First-principles data

formula; symmetry; case; functional; remark; equilibrium activation energy of diffusion by Os vacancies, from its most stable site (Os-rich) [eV]; equilibrium activation energy of diffusion by Al vacancies, from its most stable site (Os-rich) [eV]; equilibrium activation energy of diffusion by Os vacancies, from its most stable site (Al-rich) [eV]; equilibrium activation energy of diffusion by Al vacancies, from its most stable site (Al-rich) [eV]
OsAl; Pm3̄m; La impurity, rich limits from the elemental reference phases or the onset of spontaneous vacancy formation, neglecting secondary compound phases; DFT-r2SCAN; "this method missed its lab check; this route is in doubt"; 3.92; 5.92; 3.04; 8.57